FeCoPtNi (space group Pmmm) was studied in PBEsol, where its lattice constant a equals 3.591 Å, its lattice constant b equals 3.615 Å, its lattice constant c equals 3.695 Å, its density equals 12.76 g/cm³ and its mean distance to the nearest neighbour equals 2.548 Å. Within PBE, ZnCdBi4O12 (space group Pm) (-0.8% biaxial strain in the (100) plane) is found to have a lattice constant a of 5.563 Å, a lattice constant b of 8.000 Å, a lattice constant c of 5.805 Å, a density of 7.750 g/cm³, a mean distance to the nearest neighbour of 2.131 Å and a shortest distance from Zn to its first shell of neighbours of 2.106 Å. Within LDA, MoRuCuAl6 (space group I4mm, No. 107) is found to have a lattice constant a of 3.976 Å, a lattice constant c of 18.65 Å, a density of 4.760 g/cm³ and a mean distance to the nearest neighbour of 2.490 Å. Within PBE, InGa2Bi3 (space group I-4m2, No. 119) (+1% biaxial strain in the (001) plane) is found to have a lattice constant a of 4.698 Å, a lattice constant c of 19.59 Å, a density of 6.766 g/cm³, a mean distance to the nearest neighbour of 2.841 Å, a shortest distance from In to its first shell of neighbours of 2.944 Å and a longest distance from In to its first shell of neighbours of 2.944 Å. Within r2SCAN, SnSi3O8 (space group C2/m) is found to have a lattice constant a of 8.560 Å, a lattice constant b of 5.666 Å, a lattice constant c of 4.347 Å, a density of 5.216 g/cm³, a mean distance to the nearest neighbour of 1.804 Å and a β of the conventional cell of 91.71 °. Gd2Ni8P (space group Amm2, No. 38) was studied in PBE+U, where its lattice constant a equals 3.905 Å, its lattice constant b equals 16.22 Å and its lattice constant c equals 4.869 Å. Within LDA, LiAg7 (space group Fm-3m, No. 225) is found to have a lattice constant a of 7.960 Å, a density of 10.03 g/cm³, a mean distance to the nearest neighbour of 2.814 Å, a shortest distance from Ag to its first shell of neighbours of 2.814 Å and a longest distance from Ag to its first shell of neighbours of 2.814 Å. Within PBE+U, CdCoF4 (space group I41/a, No. 88) is found to have a lattice constant a of 5.314 Å and a lattice constant c of 11.00 Å. Within PBE+D3(BJ), SbBr3 (space group C2/m) (-1.6% uniaxial strain along [100]) is found to have a lattice constant a of 6.868 Å, a lattice constant b of 12.17 Å, a lattice constant c of 6.809 Å, a density of 4.468 g/cm³, a mean distance to the nearest neighbour of 2.823 Å and a shortest distance from Sb to its first shell of neighbours of 2.820 Å. In the lab, unstrained SbBr3 (phase not stated) shows a density of 4.35 g/cm³ (298 K). Sc4IrCuAl2 (space group R-3m, No. 166) (+1% biaxial strain in the (0001) plane) was studied in PBE, where its lattice constant a equals 4.736 Å, its lattice constant c equals 22.84 Å, its density equals 5.495 g/cm³, its mean distance to the nearest neighbour equals 2.847 Å, its shortest distance from Sc to its first shell of neighbours equals 2.822 Å and its longest distance from Sc to its first shell of neighbours equals 2.907 Å. InBSeF4 (space group F-43m, No. 216) was studied in PBEsol, where its lattice constant a equals 7.206 Å, its density equals 4.980 g/cm³ and its mean distance to the nearest neighbour equals 1.861 Å. Within PBE, a two-dimensional structure of ordered In0.75Ga0.25Se is found to have a lattice constant a of 4.002 Å, a lattice constant b of 6.944 Å, a mean distance to the nearest neighbour of 2.607 Å, a height between the outermost atoms of 5.358 Å, a shortest distance from Se to its first shell of neighbours of 2.511 Å and a longest distance from Se to its first shell of neighbours of 2.698 Å.